DFT results

MgZnCl4, sheet by r²SCAN+D3(BJ) → ionization energy 8.3 eV
Hf₂ZrCN (R3m), substitutional B impurity at the C site, 25% B-doped by optB88-vdW → density of states within about 0.4 eV of the Fermi level 0.532 states/eV per atom
Hf₃TiCN₃ (110) surface (P4mm), 6.8 Å thick film by r²SCAN+rVV10 (remark: doubtful) → density of states within about 0.2 eV of the Fermi level 0.208 states/eV per atom
pyrite-type MgTe2 (Pa-3) by PBEsol → hole mass (harmonic mean over directions) 0.590 m_e
Lu-Y compound LuY (R3̄m), (101̄0)-oriented surface, 5.0 Å thick film by PBEsol → work function 3.2 eV
ordered W₀.₅Mo₀.₅Te₂ (Pmn2₁), nanosheet, 2-layer by LDA → density of states within about 0.2 eV of the Fermi level 0.222 states/eV per atom
titanium monosilicide (010) surface (Cmmm), 8.4 Å thick film by SevenNet-l3i5 (machine-learned potential) → surface energy 1.2 J/m2
L11 NiCu (R-3m), (10-10) surface, 5.0 Å film by PW91 (remark: doubtful) → work function 4.6 eV
Cu12AlZnBi2 (P-6m2) by vdW-DF-cx (remark: doubtful: it includes the strain energy of another functional's geometry) → energy of formation 0.1 eV/atom
Cu-Pt compound Cu₃Pt (Pm3̄m), substitutional Rh impurity at the Cu site, 1 out of 24 by PBE → substitution energy 0.7 eV
NiFe (R-3m), (10-10) surface, 4.4 Å film by PBE → net moment 1.8 μB/atom
HfTiNb2Ge8 (C222) by WC → density of states within about 0.4 eV of the Fermi level 0.327 states/eV per atom, energy of mixing from TiNbGe4 and HfNbGe4 in the F222 structure 0.414 meV/atom